According to HSE06 (relaxed in HSE06), oxygen vacancy in low-density amorphous InGaZnO4 (5.53 g/cm³) (mean over sites, E_F = E_CBM, vs. ½O2) (remark: a learned potential made the glass; not checked against measurements) has a formation energy at charge +2 of 3.61 eV.